We ran PET-OMAD-S (machine-learned potential) on NaAu<sub>3</sub>Co<sub>4</sub>O<sub>8</sub> (Imm2) (remark: doubtful: the cell and its end members may not have kept one structure) and found that its energy of mixing from AuCoO2 and NaCoO2 in the P63/mmc structure is 45.51 meV/atom.

When NaAuCo<sub>2</sub>O<sub>4</sub> (C2/m) is calculated with SOGGA (remark: doubtful: it includes the strain energy of another functional's geometry), the energy of mixing from AuCoO2 and NaCoO2 in the P63/mmc structure is 99.47 meV/atom.